DFT-HSE06 predicts that AlPO4 (R-3) has a calculated least direct gap of 7.31 eV.
r²SCAN+rVV10 predicts that trigonal ZnSnP2 (P3m1, trigonal) has a formation energy of -0.02 eV per atom. Measurements on ZnSnP2 (I-42d) find a formation enthalpy of -86.6 kJ/mol.
r²SCAN+rVV10 predicts that orthorhombic MgNi4Th6N11 (Immm, orthorhombic) (remark: the magnetic order is undecided) has a largest atomic moment of 0.12 μB, a magnetisation of 0.01 T, a size of the spin polarisation at Fermi level of 1 % and a lead of parallel spins over the best other order of 1 meV per magnetic atom.
DFT-PBEsol predicts that cubic Tl2Te (Fm-3m, cubic) has a bulk modulus of 23 GPa.
DFT-r2SCAN gives hexagonal Ca6RhCu3Zn2As6(11-23) (P-62m, hexagonal) a surface energy of 0.95 J/m².
DFT-r2SCAN predicts that rhombohedral BaLa2Rh (R3m, rhombohedral) (remark: the magnetic order is undecided) has a largest atomic moment of 0.05 μB, a magnetisation of 0.01 T and a size of the spin polarisation at Fermi level of 2 %.
DFT-r2SCAN predicts that monoclinic Cs3Rb2Ti8O18 (Pm, monoclinic) has a formation energy of -2.98 eV per atom.
DFT-r2SCAN gives MnFeCo6 (Amm2) a magnetic moment of 2.21 μB per atom.
DFT-r2SCAN gives trigonal Li7GaNb8O16(10-10) (P-3m1, trigonal) (remark: may be polar) a surface energy of 1.60 J/m².
DFT-r2SCAN predicts that cubic SrHg2In(110) (Fm-3m, cubic) has an adsorption energy of whole CO2 in r2SCAN of -0.76 eV.
DFT-r2SCAN gives tetragonal CaLa2Gd2MgSi2O12 (I41/acd, tetragonal) a density of 5.47 g/cm³, an energy above competing phases of 96 meV/atom and a cohesive energy of 6.58 eV/atom.
DFT-HSE06 gives CaMg15O16 (Cmmm) a volume of 9.6 Å³ per atom.
DFT-r2SCAN predicts that tetragonal Sn5Ge (P42/n, tetragonal) has a bulk modulus of 44 GPa.
r²SCAN+rVV10 gives cubic ordered InSb0.125P0.875 (F-43m, cubic) a magnetic moment of 0.00 μB per atom.
r²SCAN+rVV10 predicts that Tl2TiO5 (Pnma) has a bulk modulus of 163 GPa.
DFT-r2SCAN gives the (210) surface of Mg3CdS4 (P-43m) a surface energy of 0.85 J/m².